First-principles data

formula, space group, case, functional, result, observed
Zr10Al9C16, P63/mmc, gap: HSE06, "Meep, on r2SCAN", mask-induced best-focus difference between two pitches 5.5 nm; contrast for dense lines and spaces on the mask 98.0 %, -
K₂Be₂Si₃O₉, P2₁/c, -, r2SCAN meta-GGA, high-frequency dielectric constant ε_∞ 2.41; frequency of the lowest Γ-point optical mode 70 cm^-1; maximum zone-center phonon frequency with LO-TO splitting 1167 cm^-1; average frequency of the IR-active modes 148 cm^-1, -
Cs₄ZnGa₂SnTe₈, Cc, -, HSE06 hybrid DFT, calculated electronic band gap 1.3 eV, -
vysotskite (PdS), P4₂/m, -, r2SCAN+rVV10, net spin moment 0.0 μ_B/atom, -
Pd₂HfS₆, P-3m1, -, "r2SCAN+rVV10, without spin-orbit coupling, at 300 K", electron DOS mass 2.87 mₑ; hole DOS mass 3.23 mₑ, -
Ti7O9N2, C2/m, -, r2SCAN meta-GGA, shear modulus G 90 GPa; elastic modulus 231 GPa, -
ZrAl3C3, P63/mmc, -, r2SCAN meta-GGA, "lowest plasma energy E_p over electric-field directions 0.94 eV; principal plasma energy ratio ħω_p,mid/ħω_p,max 1; flat-surface solar absorptance 57 %; daylight transmittance at a film thickness of 200 nm 4 %; plasmonic quality factor −ε_1/ε_2 at 555 nm 0.00; optical reflectance for 555 nm light 26 %", -
antifluorite Mg2Sn, Fm-3m, temperature: 300, r2SCAN+rVV10, "lattice thermal conductivity along the most conductive direction at room temperature (BTE, r2SCAN) 8.63 W/m-K; isotopically pure average lattice thermal conductivity at room temperature (r2SCAN, BTE) 9.19 W/m-K; Γ_4ph/Γ_total of heat-carrying phonons (r2SCAN+vdW, 300 K) 7.0 %; κ-weighted median phonon MFP (r2SCAN, BTE, 300 K) 34.3 nm; BTE-calculated LTC along the a axis at room temperature using r2SCAN 8.63 W/m-K; b-axis lattice thermal conductivity at room temperature from the Boltzmann transport equation with r2SCAN 8.63 W/m-K", "thermal conductivity = 9.2 W/(m K) (antifluorite, 300 K)"